Calculated properties

Q: What does DFT (r2SCAN) give for Ru3HgSiGe [I4/mmm, No. 139]?
A: The frequency of the lowest Γ-point optical mode (negative values denote imaginary frequencies) is 25.20 cm⁻¹.

Task: estimate the DFT-PBEsol result for MgZnLa4N4 [Cmmm, No. 65].
Answer: atomic volume 18 A^3/atom